Simulation summary

Crystal & Symmetry & Method & Result \\
\hline
2H-NbS2 & P63/mmc & PBEsol & lowest plasma frequency of any direction 2.62 eV; highest plasma frequency of any direction 3.62 eV; root-mean-square Fermi velocity 2.96 10⁵ m/s; resistivity times mean free path 14.1 10⁻¹⁶ Ω m²; resistivity times mean free path, along the best axis 11.2 10⁻¹⁶ Ω m²; resistivity times mean free path, along the worst axis 28.8 10⁻¹⁶ Ω m² \\
orthorhombic Sr3Pt & Cmcm & r2SCAN & density 4.97 g/cm³; energy above competing phases 30 meV/atom; cohesive energy 3.31 eV/atom; states at Fermi level 0.44 per eV per atom \\
triclinic CoSCl8 & P1 & r2SCAN & calculated band gap 1.65 eV \\
DyIrSi2 & Cmcm & r2SCAN & energy of formation -1.01 eV/atom \\